DFT results

Q: What does DFT-r2SCAN give for Fe2CoAl4 [I4/mmm]?
A: The density is 4.90 g/cm³, the energy above competing phases is 122 meV/atom, the cohesive energy is 4.27 eV/atom and the states at Fermi level is 0.47 per eV per atom.

Q: What does DFT-r2SCAN give for Ti4As3 [I-43d]?
A: The shear modulus is 77 GPa and the Young's modulus is 196 GPa.

Q: What does the RPA on formation and cohesion (on r2SCAN's orbitals) give for Zn3PdSc4 [P4/mmm]?
A: The cohesive energy by the RPA is 3.34 eV per atom and the formation energy by the RPA is -0.51 eV per atom.

Task: estimate the DFT-r2SCAN result for Ac2C2Te [C2/c].
Answer: bulk modulus 62 GPa

Task: estimate the DFT-r2SCAN result for MnBa2O3 [C2/c].
Answer: magnetic moment 0.00 μB per atom

Q: What does DFT-r2SCAN give for Sc2Tb(10-14) [R-3m]?
A: The work function is 3.40 eV.

Task: estimate the DFT-r2SCAN result for Ga6V2Hf3(011) [Pmmn].
Answer: work function 4.29 eV

Task: estimate the DFT-r2SCAN result for Ca5Si3F(100) [I4/mcm].
Answer: surface energy 0.90 J/m²

Task: estimate the DFT-r2SCAN result for Zr3Sc5N8 [R-3m].
Answer: density 5.45 g/cm³, energy above competing phases 3 meV/atom, cohesive energy 6.85 eV/atom and states at Fermi level 0.21 per eV per atom

Q: What does DFT-r2SCAN give for V3Ti2C4 [C2/m]?
A: The volume is 10.4 Å³ per atom.

Task: estimate the DFT-HSE06 result for TiCaGeO5 [C2/c].
Answer: calculated band gap 4.48 eV

Q: What does DFT-r2SCAN give for the (111) surface of SrB4O7 [Pmn21]?
A: The surface energy is 1.18 J/m².

Task: estimate the DFT-r2SCAN result for ZrTiMo [Imma].
Answer: magnetic moment 0.00 μB per atom

Q: What does DFT-r2SCAN give for Co5Mn(010) [Cmmm]?
A: The surface energy is 2.38 J/m².

Task: estimate the DFT-HSE06 result for CdMgS2 [P-4m2].
Answer: calculated least direct gap 3.19 eV

Q: What does DFT-r2SCAN give for half-Heusler ScNiBi [F-43m]?
A: The formation energy is -0.70 eV per atom.